formula, symmetry, system, theory, result
V₂Mn₃Si₃O₁₂ garnet, -, neutral Va_O, r2SCAN+U, change of the net moment by a vacancy 0.00 μB
cubic SnRh₄Ti₄Sb₃, P-43m, compare: mixture, RPBE against the same mixture relaxed again, energy in RPBE above the mixture of its competing phases 19 meV per atom